{"formula": "Cd4Zn3S6Se", "sg": "R3m", "case": "-1% biaxial strain in the (0001) plane", "xc": "DFT (r2SCAN)", "remark": "without LO-TO splitting", "maximum zone-center phonon frequency (no LO-TO splitting) [cm⁻¹]": 338}